Calculated properties

HSE06, with the vacuum from r2SCAN+rVV10 run on WO2F2 (space group Fmm2), (010) surface finished: ionisation energy by HSE06 = 9.93 eV, electron affinity by HSE06 at the most stable face = 5.52 eV
HSE06, with the vacuum from r2SCAN+rVV10 run on (001) InIO5 surface (space group C2/m, #12) finished: ionisation energy by HSE06 = 9.54 eV, electron affinity by HSE06 at the most stable face = 6.01 eV
HSE06, with the vacuum from r2SCAN+rVV10 run on (001) NiBeF6 surface (space group P-1, #2) finished: ionisation energy by HSE06 = 11.93 eV, electron affinity by HSE06 = 8.61 eV
HSE06, with the vacuum from r2SCAN+rVV10 run on (001) Nb2WO12Se2 surface (space group C2, #5) finished: ionisation energy by HSE06 = 7.49 eV, electron affinity by HSE06 at the most stable face = 2.80 eV